Calculated properties

r2SCAN+D3(BJ) run on rhombohedral BiSb2Te4 (space group R-3m), sheet, 1 layer finished: formation enthalpy = 0.0 eV per atom
r²SCAN run on orthorhombic Ta2MoWIr6Co6 (space group Imm2) (remark: doubtful: the cells may be in different spin or electronic states, so their differences needn't come from the stated change) finished: formation enthalpy = -0.2 eV per atom
HSE06 run on tetragonal TiVS4 (space group I41md) (remark: doubtful: it includes the strain energy of another functional's geometry) finished: formation enthalpy = -1.0 eV per atom
r²SCAN run on tetragonal V5RhPt4 (space group P4/mmm) finished: formation enthalpy = -0.6 eV per atom